crystal	case	theory	remark	result
pristine TiN(100)	bis(cyclopentadienyl)nickel adsorbed on a full inhibitor layer of aniline (bound by aniline → C6H6N* + ½ H2; 4.5 per nm²), less one molecule per cell,, supercell area 1.78 nm², p_gas = 10 Pa	transition-state theory on rev-vdW-DF2//r2SCAN+rVV10	not checked against measurements; with estimated vibrations	log10 of the equilibrium fractional coverage by the intact molecule, ignoring reactions (250 °C) -7.7
amorphous Ta2O5 with 4.7 OH per nm², carrying the product of O-H* + Ru(acac)3 → O-Ru(acac)2* + Hacac	H2 adsorbed, supercell area 1.27 nm², p_gas = 10 Pa	transition-state theory on rev-vdW-DF2//r2SCAN+rVV10	not checked against measurements; a structure isn't fully relaxed; one patch of a glass that a learned potential made; the slab has a lower form	log10 of the equilibrium fractional coverage by the intact molecule, ignoring reactions (250 °C) -5.2
bare NiSi(010) slab cut from the Pnma cell with b as its shortest edge	bis(ethylcyclopentadienyl)ruthenium adsorbed on a full inhibitor layer of butanethiol (bound by BuSH → C4H9S* + H*; 4.4 per nm²), less one molecule per cell,, supercell area 1.13 nm², p_gas = 10 Pa	transition-state theory on r2SCAN+rVV10	not checked against measurements; a better pose may have been missed; the reference layer relaxed to a lower form; the slab has a lower form; with estimated vibrations	log10 of the equilibrium fractional coverage by the intact molecule, ignoring reactions (250 °C) -9.0
amorphous HfO2 with 6.7 F per nm²	MoCl5 adsorbed, 1.19 nm² cell, gas at 10 Pa	transition-state theory on rev-vdW-DF2//r2SCAN+rVV10	not checked against measurements; one patch of a glass that a learned potential made; the slab has a lower form	log10 of the equilibrium fractional coverage by the intact molecule, ignoring reactions (250 °C) -1.8
uncovered WC(0001) terminated by W	HfCl4 adsorbed on a full inhibitor layer of aniline (bound by aniline → C6H6N* + ½ H2; 3.4 per nm²), supercell area 0.88 nm², p_gas = 10 Pa	transition-state theory on rev-vdW-DF2//r2SCAN+rVV10	not checked against measurements; the layer has a lower form; with estimated vibrations	log10 of the equilibrium fractional coverage by the intact molecule, ignoring reactions (250 °C) -6.8
non-crystalline Si3N4 with 4.3 surface NH2 and 4.3 surface NH per square nanometer	HfCl4 adsorbed on a full inhibitor layer of octylphosphonic acid (bound by OctPO3H2 + NH2* → PC8H18O3* + NH3; 4.3 per nm²), less one molecule per cell,, supercell area 1.16 nm², p_gas = 10 Pa	transition-state theory on optB88-vdW//r2SCAN+rVV10	not checked against measurements; one patch of a glass that a learned potential made; the reference layer relaxed to a lower form; the slab has a lower form; with estimated vibrations	log10 of the equilibrium fractional coverage by the intact molecule, ignoring reactions (250 °C) -8.7
bare tungsten(110)	WOCl4 adsorbed on a full inhibitor layer of aniline (bound by aniline → C6H6N* + ½ H2; 2.7 per nm²), supercell area 1.48 nm², p_gas = 10 Pa	transition-state theory on r2SCAN+rVV10	not checked against measurements; each molecule is taken to wait as the bound ion; the adsorbed precursor is ionized, so this holds only at about one per cell; with estimated vibrations	log10 of the equilibrium fractional coverage by the intact molecule, ignoring reactions (400 °C) 0.0
bare molybdenum(110)	MoCl5 adsorbed on a full inhibitor layer of hexanethiol (bound by HexSH → C6H13S* + ½ H2; 5.9 per nm²), less one molecule per cell,, supercell area 1.54 nm², p_gas = 10 Pa	transition-state theory on optB88-vdW//r2SCAN+rVV10	not checked against measurements; it binds more strongly between the inhibitors; the adsorbed precursor is ionized, so this holds only at about one per cell; the reference layer relaxed to a lower form; with estimated vibrations	log10 of the equilibrium fractional coverage by the intact molecule, ignoring reactions (400 °C) -1.4
bare Cu(110)	tetrakis(dimethylamido)hafnium adsorbed on a full inhibitor layer of aniline (bound by aniline → C6H6N* + ½ H2; 3.7 per nm²), 1.08 nm² cell, gas at 10 Pa	transition-state theory on rev-vdW-DF2//r2SCAN+rVV10	not checked against measurements; with estimated vibrations	log10 of the equilibrium fractional coverage by the intact molecule, ignoring reactions (250 °C) -9.8
amorphous Al2O3 with 7.2×10¹⁴ OH/cm²	MoO2Cl2 adsorbed on a full inhibitor layer of butylsilane (bound by SiH3(nBu) + H* → SiC4H11* + H2; 2.7 per nm²), less one molecule per cell,, supercell area 1.11 nm², p_gas = 10 Pa	transition-state theory on rev-vdW-DF2//r2SCAN+rVV10	not checked against measurements; one patch of a glass that a learned potential made; the slab has a lower form; with estimated vibrations	log10 of the equilibrium fractional coverage by the intact molecule, ignoring reactions (400 °C) -9.8
amorphous SiO2 with 4.1×10¹⁴ OH/cm²	tris(methylcyclopentadienyl)yttrium adsorbed on a full inhibitor layer of (dimethylamino)trimethylsilane (bound by SiMe3(NMe2) + H* → SiC3H9* + C2H7N; 2.8 per nm²), less one molecule per cell,, supercell area 1.45 nm², p_gas = 10 Pa	transition-state theory on r2SCAN+rVV10	not checked against measurements; one patch of a glass that a learned potential made; the slab has a lower form; with estimated vibrations	log10 of the equilibrium fractional coverage by the intact molecule, ignoring reactions (250 °C) -6.2
bare ruthenium(0001)	bis(ethylcyclopentadienyl)ruthenium adsorbed on a full inhibitor layer of acetone (bound by acetone → C3H5O* + ½ H2; 4.4 per nm²), less one molecule per cell,, supercell area 1.57 nm², p_gas = 10 Pa	transition-state theory on optB88-vdW//r2SCAN+rVV10	not checked against measurements; with estimated vibrations	log10 of the equilibrium fractional coverage by the intact molecule, ignoring reactions (250 °C) -2.0
bare cobalt(0001)	H2O adsorbed on a full inhibitor layer of 3-hexyne (bound by hexyne → C6H9* + ½ H2; 3.4 per nm²), supercell area 1.47 nm², p_gas = 10 Pa	transition-state theory on optB88-vdW//r2SCAN+rVV10	r2SCAN+rVV10 missed its lab check on layers' densities and losses	log10 of the equilibrium fractional coverage by the intact molecule, ignoring reactions (250 °C) -7.5
(0001) facet of wurtzite-type ZnO bearing 5.6 bridging hydroxyl (OH) groups per square nanometer	HfCl4 adsorbed on a full inhibitor layer of butanethiol (bound by BuSH + OH* → C4H9S* + H2O; 5.5 per nm²), less one molecule per cell,, supercell area 1.44 nm², p_gas = 10 Pa	transition-state theory on r2SCAN+rVV10	not checked against measurements; the polar slab has an unscreened field; with estimated vibrations	log10 of the equilibrium fractional coverage by the intact molecule, ignoring reactions (250 °C) -5.9
2×1-reconstructed Ge(100) with both atoms of each dimer terminated by one H apiece	B2H6 adsorbed, supercell area 1.28 nm², p_gas = 10 Pa	transition-state theory on optB88-vdW//r2SCAN+rVV10	not checked against measurements	log10 of the equilibrium fractional coverage by the intact molecule, ignoring reactions (250 °C) -8.1
amorphous MoO3 with an OH density of 4.1 nm⁻², as a model of native Mo oxide	bis(cyclopentadienyl)ruthenium adsorbed, supercell area 1.46 nm², p_gas = 10 Pa	transition-state theory on rev-vdW-DF2//r2SCAN+rVV10	not checked against measurements; a structure isn't fully relaxed; an electron probably moves on adsorption; one patch of a glass that a learned potential made; the adsorbed molecule is an ion	log10 of the equilibrium fractional coverage by the intact molecule, ignoring reactions (250 °C) -4.7
model of the native oxide film on cobalt, wurtzite CoO(0001) with bridging OH at a surface density of 5.7 nm⁻²	tricarbonyl(trimethylenemethane)ruthenium adsorbed on a full inhibitor layer of aniline (bound by aniline + OH* → C6H6N* + H2O; 3.6 per nm²), supercell area 1.40 nm², p_gas = 10 Pa	transition-state theory on rev-vdW-DF2//r2SCAN+rVV10	not checked against measurements; this method nearly closes the oxide's gap; with estimated vibrations	log10 of the equilibrium fractional coverage by the intact molecule, ignoring reactions (250 °C) -9.1